aqueous-phase scission of the aluminum–arsenic bond in AlCl2(H2O)-AsH2 (a molecular model for AlAs) by H3PO4, microsolvated by 3 extra waters, 1 mol/L etchant, metal binds the entering ligand first
functional: ωB97M-V/SMD//B3LYP-D4
remark: this method missed its lab check; the metal has fewer neighbors than in many solids, so may react far more easily than its film; the metal may hold too few waters; ωB97M-V's barriers on metals are below measured ones
gas-phase electronic term ΔE‡_gas of the Gibbs energy of activation at 25 °C: 52.3 kJ/mol
implicit solvation term in ΔG‡ (25 °C): -11.8 kJ/mol
zero-point energy contribution to the Gibbs free energy of activation at 25 °C: 5.4 kJ/mol
thermal enthalpy correction to ΔG‡ (excluding ZPE) at 25 °C: -3.7 kJ/mol
−TΔS contribution to ΔG‡ at 25 °C: 9.0 kJ/mol

scission of the Si–N bond of SiF<sub>2</sub>–NH in the SiNx ring cluster SiF<sub>2</sub>NH(SiH<sub>2</sub>NH)<sub>2</sub> by HF accompanied by H<sub>3</sub>O⁺ in aqueous solution, 3 more waters included explicitly, 1 mol dm⁻³ etchant with its components already associated, proceeds associatively
functional: ωB97M-V/SMD//B3LYP-D4
remark: this method missed its lab check; ωB97M-V's Si-N barriers are far below those from measured etch rates
gas-phase electronic term ΔE‡_gas of the Gibbs energy of activation at 25 °C: -68.1 kJ/mol
implicit solvation term in ΔG‡ (25 °C): 36.7 kJ/mol
zero-point energy contribution to the Gibbs free energy of activation at 25 °C: 6.4 kJ/mol
thermal enthalpy correction to ΔG‡ (excluding ZPE) at 25 °C: 6.1 kJ/mol
−TΔS contribution to ΔG‡ at 25 °C: 43.2 kJ/mol

solution-phase (water) cleavage of Si-H in cluster Si(CH<sub>3</sub>)<sub>3</sub>-H representing H-rich SiC or SiCO, by HF<sub>2</sub>⁻, microsolvated by 3 additional H2O, c(etchant) = 1 mol/L, direct path without an adduct
functional: ωB97M-V/SMD//B3LYP-D4
remark: this method missed its lab check
gas-phase electronic term ΔE‡_gas of the Gibbs energy of activation at 25 °C: 24.3 kJ/mol
implicit solvation term in ΔG‡ (25 °C): 29.5 kJ/mol
zero-point energy contribution to the Gibbs free energy of activation at 25 °C: -1.2 kJ/mol
thermal enthalpy correction to ΔG‡ (excluding ZPE) at 25 °C: 4.6 kJ/mol
−TΔS contribution to ΔG‡ at 25 °C: 39.0 kJ/mol

aqueous-phase oxidation by the ClO⁻ anion of the Si–H bond in SiGe modeled as a SiH<sub>2</sub>(GeH<sub>3</sub>)–H cluster, 3 extra explicit H2O, [etchant] = 1 M, multistep oxidation pathway
functional: ωB97M-V/SMD//B3LYP-D4
remark: this method missed its lab check; only the oxidant's O transfer was searched, and its Cl transfer may be much faster
gas-phase electronic term ΔE‡_gas of the Gibbs energy of activation at 25 °C: -6.5 kJ/mol
implicit solvation term in ΔG‡ (25 °C): 51.7 kJ/mol
zero-point energy contribution to the Gibbs free energy of activation at 25 °C: 1.9 kJ/mol
thermal enthalpy correction to ΔG‡ (excluding ZPE) at 25 °C: 1.6 kJ/mol
−TΔS contribution to ΔG‡ at 25 °C: 44.7 kJ/mol

aqueous cleavage of the Ti-O bond of Ti(OH)<sub>3</sub>-OSi(OH)<sub>3</sub> (a cluster model of a silicate of Ti) by acid hydrolysis with H<sub>3</sub>O⁺, hydrolytic pathway, 1 M etchant, 3 added explicit waters
functional: ωB97M-V/SMD//B3LYP-D4
remark: this method missed its lab check; the metal has fewer neighbors than in many solids, so may react far more easily than its film; the metal may hold too few waters; ωB97M-V's barriers on metals are below measured ones; forms with a further bridge, which can be much lower, were left out
gas-phase electronic term ΔE‡_gas of the Gibbs energy of activation at 25 °C: 132.2 kJ/mol
implicit solvation term in ΔG‡ (25 °C): -94.5 kJ/mol
zero-point energy contribution to the Gibbs free energy of activation at 25 °C: -5.2 kJ/mol
thermal enthalpy correction to ΔG‡ (excluding ZPE) at 25 °C: -1.9 kJ/mol
−TΔS contribution to ΔG‡ at 25 °C: 3.1 kJ/mol

the aqueous cleavage of the Si-O bond of Si(OH)3-OH by F⁻, no further explicit waters, etchant at 1 mol/L, associative path
functional: ωB97M-V/SMD//B3LYP-D4
remark: this method missed its lab check; with so few waters the barrier may be far off
gas-phase electronic term ΔE‡_gas of the Gibbs energy of activation at 25 °C: 45.5 kJ/mol
implicit solvation term in ΔG‡ (25 °C): 28.8 kJ/mol
zero-point energy contribution to the Gibbs free energy of activation at 25 °C: -9.5 kJ/mol
thermal enthalpy correction to ΔG‡ (excluding ZPE) at 25 °C: 1.0 kJ/mol
−TΔS contribution to ΔG‡ at 25 °C: -3.7 kJ/mol

aqueous cleavage of the Si-N bond of SiCl(OH)2-NHSiH3 (a cluster model of nitride with leftover Cl) by H3PO4 with H3O⁺, 3 more waters included explicitly, 1 mol dm⁻³ etchant with its components already associated, proceeds associatively
functional: ωB97M-V/SMD//B3LYP-D4
remark: this method missed its lab check; ωB97M-V's Si-N barriers are far below those from measured etch rates
gas-phase electronic term ΔE‡_gas of the Gibbs energy of activation at 25 °C: -59.7 kJ/mol
implicit solvation term in ΔG‡ (25 °C): 9.0 kJ/mol
zero-point energy contribution to the Gibbs free energy of activation at 25 °C: 21.1 kJ/mol
thermal enthalpy correction to ΔG‡ (excluding ZPE) at 25 °C: -3.7 kJ/mol
−TΔS contribution to ΔG‡ at 25 °C: 66.2 kJ/mol

reaction Si(NH<sub>2</sub>)<sub>3</sub>-SiH<sub>3</sub> + HF<sub>2</sub>⁻ in water that cleaves the Si-Si bond (cluster model of Si-rich nitride), 1 M etchant, 3 more waters treated explicitly, associative channel
functional: ωB97M-V/SMD//B3LYP-D4
remark: this method missed its lab check; probably overstates the barrier, as another protonated group would leave first; a lower path may exist
gas-phase electronic term ΔE‡_gas of the Gibbs energy of activation at 25 °C: 67.9 kJ/mol
implicit solvation term in ΔG‡ (25 °C): -4.3 kJ/mol
zero-point energy contribution to the Gibbs free energy of activation at 25 °C: -3.7 kJ/mol
thermal enthalpy correction to ΔG‡ (excluding ZPE) at 25 °C: -1.2 kJ/mol
−TΔS contribution to ΔG‡ at 25 °C: 3.4 kJ/mol

the aqueous cleavage of the Si-O bond of SiF3-OSiH3 (a cluster model of SiO2) by HF, 4 further explicit waters, etchant at 1 mol/L, associative path
functional: ωB97M-V/SMD//B3LYP-D4
remark: this method missed its lab check
gas-phase electronic term ΔE‡_gas of the Gibbs energy of activation at 25 °C: -8.6 kJ/mol
implicit solvation term in ΔG‡ (25 °C): 39.7 kJ/mol
zero-point energy contribution to the Gibbs free energy of activation at 25 °C: -3.4 kJ/mol
thermal enthalpy correction to ΔG‡ (excluding ZPE) at 25 °C: -0.7 kJ/mol
−TΔS contribution to ΔG‡ at 25 °C: -0.3 kJ/mol

Si–Si bond cleavage in the silicon cluster model SiF<sub>3</sub>-SiH<sub>3</sub> by HF<sub>2</sub>⁻ in the presence of NH<sub>4</sub>⁺ in aqueous solution, 3 more waters included explicitly, 1 mol dm⁻³ etchant with its components already associated, proceeds associatively
functional: ωB97M-V/SMD//B3LYP-D4
remark: this method missed its lab check
gas-phase electronic term ΔE‡_gas of the Gibbs energy of activation at 25 °C: 164.2 kJ/mol
implicit solvation term in ΔG‡ (25 °C): -112.7 kJ/mol
zero-point energy contribution to the Gibbs free energy of activation at 25 °C: 0.7 kJ/mol
thermal enthalpy correction to ΔG‡ (excluding ZPE) at 25 °C: -3.2 kJ/mol
−TΔS contribution to ΔG‡ at 25 °C: 8.9 kJ/mol

aqueous-phase scission of the aluminum–arsenic bond in AlCl2(H2O)-AsH2 (a molecular model for AlAs) by the OH⁻ ion, microsolvated by 3 additional H2O, c(etchant) = 1 mol/L, bond hydrolysis
functional: ωB97M-V/SMD//B3LYP-D4
remark: this method missed its lab check; the metal has fewer neighbors than in many solids, so may react far more easily than its film; the metal may hold too few waters; ωB97M-V's barriers on metals are below measured ones
gas-phase electronic term ΔE‡_gas of the Gibbs energy of activation at 25 °C: 110.6 kJ/mol
implicit solvation term in ΔG‡ (25 °C): -69.7 kJ/mol
zero-point energy contribution to the Gibbs free energy of activation at 25 °C: -4.6 kJ/mol
thermal enthalpy correction to ΔG‡ (excluding ZPE) at 25 °C: -0.8 kJ/mol
−TΔS contribution to ΔG‡ at 25 °C: 0.7 kJ/mol